Simulation summary

Compound; Symmetry; Method; Mean density of states in a window of roughly ±0.2 eV centred on E_F [states/eV per atom]
Hf2TaWC4; C2/m; LAK; 0.299